Computed values

formula; space group; system; theory; result
AlGa₂SbAs₂; P3m1; -; GGA-PBEsol; "lattice parameter along the a axis 4.125 angstrom; lattice parameter c 10.12 angstrom; D_calc 4.874 g/cm3; ⟨d_NN⟩ 2.492 angstrom; mean bond length at the Ga site for 4-fold coordination 2.524 angstrom; mean bond length at the Al site for 4-fold coordination 2.540 angstrom"
TaNb₂N₃ (tantalum niobium nitride); P-6m2; (0001) biaxial strain, ε_∥ = +1.5%; GGA-PBEsol; "lattice parameter along the a axis 2.975 angstrom; lattice parameter c 8.543 angstrom"